In2SSe in P6_3mc, no. 186; SCAN (remark: doubtful: it includes the strain energy of another functional's geometry); formation enthalpy: -0.65 eV/atom
ilmenite-type lithium tantalate; SevenNet-0+D3(BJ) (machine-learned potential); formation enthalpy: -2.74 eV/atom; vs measured: LiTaO3 (hexagonal, R3c): formation enthalpy -1419.2 kJ/mol (298 K)
Al2BiO6Sc in P-3m1, no. 164; rSCAN (remark: doubtful: it includes the strain energy of another functional's geometry); formation enthalpy: -2.86 eV/atom
K2LaTe4Y in C2/m, no. 12; vdW-DF-cx (remark: doubtful: it includes the strain energy of another functional's geometry); formation enthalpy: -1.47 eV/atom
tungsten mononitride in P6_3mc, no. 186; DFT (LDA); formation enthalpy: -0.45 eV/atom; vs measured: WN (phase not stated): formation enthalpy -24 kJ/mol
Pb3SeTe2 in P-3m1, no. 164; MS2 (remark: doubtful: it includes the strain energy of another functional's geometry); formation enthalpy: -0.41 eV/atom
HfN4Nb2Zr in Pmmm, no. 47; DFT-PBE; formation enthalpy: -1.36 eV/atom
ReS2Te2W in P-6m2, no. 187; TPSS (remark: doubtful: it includes the strain energy of another functional's geometry); formation enthalpy: -0.22 eV/atom